{"compound": "TaVSn2", "space_group": "I4mm, tetragonal", "method": "vdW-DF3-opt1", "volume [Å³ per atom]": 20}
{"compound": "Hf2ZrVN4", "space_group": "P4mm, tetragonal", "method": "PET-OMat-S (machine-learned potential)", "remark": "not the ground state; without LO-TO splitting", "highest zone-center phonon [cm⁻¹]": 668}
{"compound": "Al2SSe2", "space_group": "C2/m, monoclinic", "method": "r2SCANh", "calculated smallest direct gap [eV]": 3.028}
{"compound": "K2AlTlI6", "space_group": "R3, rhombohedral", "method": "LDA", "electron effective mass [electron masses]": 0.52}
{"compound": "RbAuICl", "space_group": "Cm, monoclinic", "system": "same cell size and shape as KAuICl", "method": "r²SCAN", "static dielectric constant": 3}
{"compound": "GaAl6P3As4", "space_group": "C2/m, monoclinic", "method": "r²SCAN", "elastic Debye temperature [K]": 409.0}
{"compound": "GaAs", "space_group": "P42/mnm", "system": "+3.6% biaxial strain in the (001) plane", "experiment": "unstrained GaAs (zincblende, F-43m): density = 5.316 g/cm³ (300 K)", "method": "HSE06", "lattice constant a [Å]": 7.192, "lattice constant c [Å]": 3.957, "density [g/cm³]": 4.694, "mean distance to the nearest neighbour [Å]": 2.475, "shortest distance from Ga to its first shell of neighbours [Å]": 2.475, "longest distance from Ga to its first shell of neighbours [Å]": 2.545}
{"compound": "ScV5", "space_group": "Cmmm, orthorhombic", "system": "same cell size and shape as ScMo5", "method": "PET-OMAD-S (machine-learned potential)", "remark": "without LO-TO splitting", "highest zone-center phonon [cm⁻¹]": 231}
{"compound": "Ta2Nb2Au", "space_group": "C2/m, monoclinic", "method": "r2SCAN+SOC", "density of states within about 0.4 eV of the Fermi level [states/eV per atom]": 0.868, "energy of mixing from Ta4Au and Nb4Au in the I4/m structure [meV/atom]": -1.036}
{"compound": "Li2AgAuTiS4", "space_group": "I222, orthorhombic", "method": "r²SCAN", "formation energy [eV per atom]": -1.0}
{"compound": "Sc2Te3", "space_group": "R-3c", "method": "LDA", "remark": "without LO-TO splitting", "highest zone-center phonon [cm⁻¹]": 274}
{"compound": "Cu4SSeTe2", "space_group": "P3m1", "system": "+2% biaxial strain in the (10-10) plane", "method": "r²SCAN", "lattice constant c [Å]": 13.71, "density [g/cm³]": 5.936, "mean distance to the nearest neighbour [Å]": 2.376, "shortest distance from Se to its first shell of neighbours [Å]": 2.325, "longest distance from Se to its first shell of neighbours [Å]": 2.398, "strain normal to the (10-10) plane [%]": -2.970}